DFT-HSE06 gives tetragonal MgHg4Te5 in No. 119 a computed min. direct gap of 0.43 eV and a computed E_g (with SOC) of 0.14 eV.

r2SCAN+rVV10 gives cubic La3HfO in No. 221 a computed band gap of 0.00 eV.

DFT-r2SCAN predicts that Y4ThPd15 in P4/mmm has a density of 10.42 g/cc, an E_hull (compound itself excluded from the hull) of 1 meV per atom, a cohesive energy E_c of 5.11 eV atom⁻¹ and an electronic density of states at the Fermi level N(E_F) of 0.24 per eV per atom.

r2SCAN+U predicts that monoclinic Ca15Cu16CoO32 in No. 12 has a density of 4.91 g/cc and an E_hull (compound itself excluded from the hull) of 34 meV per atom.

r2SCANh gives monoclinic Ag16Cd8Si7CS32 in No. 8 a total magnetic moment per atom of 0.00 Bohr magnetons per atom.

DFT-HSE06 gives tetragonal Ba3In2O5F2 in No. 139 a computed band gap of 3.22 eV.

DFT-r2SCAN predicts that neutral V_La in monoclinic LaSbO in No. 11 has a change in total supercell magnetisation on introducing a vacancy of 0.00 μ_B.

DFT-r2SCAN predicts that Sc4Hf3O12 in P-1 has a rigidity modulus of 82 GPa and a Young's modulus of 217 GPa.

DFT-r2SCAN gives the (11-2) facet of monoclinic silver indium molybdate in No. 15 a surface energy σ of 0.49 J/m².

r2SCAN+rVV10 gives monoclinic KAgBi2O4 in No. 5 a volume of 16.8 Å3/atom.

the study of a defect (r2SCAN, against HSE06's band edges) predicts that interstitial Ni in Y2Si2O7 in P21/m has an E_form (mid-gap Fermi level, growth conditions favoring the defect) of 2.20 eV and a formation energy of the interstitial with the Fermi level at midgap, referenced to the pure element of 2.20 eV.

r2SCAN+rVV10 gives orthorhombic HfTi2O in No. 65 a density of 8.38 g/cc, an E_hull (compound itself excluded from the hull) of -47 meV per atom, a cohesive energy E_c of 6.43 eV atom⁻¹ and an electronic density of states at the Fermi level N(E_F) of 0.47 per eV per atom.

DFT-r2SCAN predicts that CaTb3Mn4O12 in Pm has a ΔE_f of -2.96 eV atom⁻¹.

r2SCAN+rVV10 gives Mg4ZnSe5 in R3m a shallow-donor binding energy in the hydrogenic effective-mass approximation of 59.3 meV, an effective Bohr radius of a hydrogenic donor of 16.8 angstrom and an ε_static (point-charge screening) of 7.2.

r2SCAN+rVV10 gives the (0001) surface of Ga2Se3 in P-3m1 a surface energy σ of 0.14 J/m².

DFT-HSE06 gives monoclinic SrLa2WO7 in No. 14 a computed min. direct gap of 4.69 eV, a computed E_g (with SOC) of 4.59 eV, a density of 7.00 g/cc and an E_hull (compound itself excluded from the hull) of -10 meV per atom.

DFT-r2SCAN predicts that trigonal Zr27BC27 in No. 156 (non-spin-polarized) has a ΔE_f of -0.94 eV atom⁻¹.

derived from HSE06, and from the study of doping limits (r2SCAN, against HSE06's band edges) gives tetragonal zinc indium telluride in No. 82 a doping-limit window width of 0.89 eV.

DFT-r2SCAN gives B2 RuAl in Pm-3m a ΔE_f of -0.71 eV atom⁻¹. In experiments on it, the formation enthalpy is -120 kJ/mol.

DFT-r2SCAN gives α-BaZr(PO4)2 in C2/m a total magnetic moment per atom of 0.00 Bohr magnetons per atom.

DFT-r2SCAN predicts that tetragonal HfNi2Si3 in No. 139 has a bulk elastic modulus of 178 GPa.

DFT-PBEsol predicts that a dilute Co dopant in hexagonal Sc3Si5 in No. 189 has a solution energy of Co relative to its pure element of -0.57 eV, a heat of solution of cobalt at its solubility limit of 0.94 eV and a ΔV per Co atom of -2.0 Å^3.

DFT-r2SCAN predicts that tetragonal Pt5CdP in No. 123 has a total magnetic moment per atom of 0.00 Bohr magnetons per atom.

DFT-r2SCAN gives the (011) facet of monoclinic calcium gallate in No. 4 a surface energy σ of 1.14 J/m².

r2SCAN+rVV10 predicts that trigonal NaUCl6 in No. 163 has an energy barrier for interlayer sliding of 1.09 meV/Å^2 and an interlayer sliding barrier (at the harder gap if there are two) of 1.09 meV/Å^2.

DFT-HSE06 gives orthorhombic MgGa2SnN4 in No. 31 a computed band gap of 2.60 eV.

r2SCAN+rVV10 predicts that cubic VNi6Al in No. 225 has a density of 8.30 g/cc, an E_hull (compound itself excluded from the hull) of 32 meV per atom, a cohesive energy E_c of 5.07 eV atom⁻¹ and an electronic density of states at the Fermi level N(E_F) of 0.37 per eV per atom.

DFT-r2SCAN gives the (110) facet of cubic Pt7In in No. 225 an E_vac − E_F of 4.98 eV.

DFT-r2SCAN predicts that tetragonal Ag2MnSnTe4 in No. 121 has a volume of 33.0 Å3/atom.

DFT-HSE06 gives orthorhombic cesium tetrabromocadmate in No. 62 a computed band gap of 4.55 eV.

DFT-r2SCAN predicts that the (001) facet of tetragonal Hf2Sb2H in No. 115 has a surface energy σ of 0.18 J/m².

derived from a search for surface states (r2SCAN) predicts that tetragonal Ba3Sn2O7 in No. 139 has a surface band gap as a percentage of the bulk gap at the semi-local level of 96 %.